r²SCAN's bands fitted to HSE06's (with spin-orbit coupling) gives CsZnAuSe2 (space group Cmme) a band gap of the bands used, in HSE06 with spin-orbit coupling of 2.66 eV.
r²SCAN's bands fitted to HSE06's (with spin-orbit coupling) predicts that orthorhombic Ag2GeSe2S (space group Cmc21) has a band gap of the bands used, in HSE06 with spin-orbit coupling of 1.17 eV.
r²SCAN's bands fitted to HSE06's (with spin-orbit coupling) gives LiZn2F5 (space group C2/c) (temperature: 900, bands: hse06, carriers: electrons, doping: 19) a band gap of the bands used, in HSE06 with spin-orbit coupling of 6.81 eV.
r²SCAN's bands fitted to HSE06's (with spin-orbit coupling) predicts that trigonal Bi4SnTe7 (space group P-3m1) has a band gap of the bands used, in HSE06 with spin-orbit coupling of 0.11 eV.
r²SCAN's bands fitted to HSE06's (with spin-orbit coupling) predicts that W2SbAs3O12 (space group Pm) has a band gap of the bands used, in HSE06 with spin-orbit coupling of 3.15 eV.
r²SCAN's bands fitted to HSE06's (with spin-orbit coupling) gives orthorhombic CuBeGaSe3 (space group C2221) (temperature: 600, bands: hse06, carriers: electrons, doping: 19) a band gap of the bands used, in HSE06 with spin-orbit coupling of 2.09 eV.
r²SCAN's bands fitted to HSE06's (with spin-orbit coupling) gives monoclinic Al2Te2Se (space group Cc) (temperature: 600, bands: hse06, carriers: electrons, doping: 19) a band gap of the bands used, in HSE06 with spin-orbit coupling of 2.69 eV.
r²SCAN's bands fitted to HSE06's (with spin-orbit coupling) predicts that orthorhombic Mg3ZnSe4 (space group Pmn21) (temperature: 900, bands: hse06, carriers: holes, doping: 19) has a band gap of the bands used, in HSE06 with spin-orbit coupling of 3.26 eV.
r²SCAN's bands fitted to HSE06's (with spin-orbit coupling) gives Ag2ZnSiTe4 (space group I-4) a band gap of the bands used, in HSE06 with spin-orbit coupling of 1.55 eV.
r²SCAN's bands fitted to HSE06's (with spin-orbit coupling) predicts that monoclinic AuGaTeS (space group Cc) has a band gap of the bands used, in HSE06 with spin-orbit coupling of 1.98 eV.
r²SCAN's bands fitted to HSE06's (with spin-orbit coupling) predicts that rhombohedral Ru2SeS3 (space group R-3) (temperature: 600, bands: hse06, carriers: electrons, doping: 19) has a band gap of the bands used, in HSE06 with spin-orbit coupling of 1.36 eV.
r²SCAN's bands fitted to HSE06's (with spin-orbit coupling) gives Ag4GeO4 (space group P42/n) a band gap of the bands used, in HSE06 with spin-orbit coupling of 1.49 eV.